- SnO2:F (P42/mnm, 2.08% of the O sublattice, [F] = 1.1×10²¹ cm⁻³), periodic array of neutral dopants, at the undoped r2SCAN lattice, site symmetry mm2: r2SCAN (remark: not checked against measurements) average distance from F to its nearest neighbors 2.196 Å, shortest F nearest-neighbor distance 2.170 Å, largest first-shell F–neighbor separation 2.209 Å, F displacement from the substitutional site 0.02 Å, average distance from the original host atom to its nearest neighbors before substitution 2.064 Å